Calculated properties

Within DFT-r2SCAN, Ge substituting for Ga in LaY2Ga6 in P-31m (1 in 18) is found to have an energy of substitution of -0.11 eV.
Ga₅FeRu₄ in P4/mmm, No. 123 was studied in DFT-HSE06, where its density of states within about 0.2 eV of the Fermi energy equals 0.341 states/eV per atom, its spin polarization ratio near the Fermi energy equals -18.66 % and its maximum local spin moment equals 2.598 μB.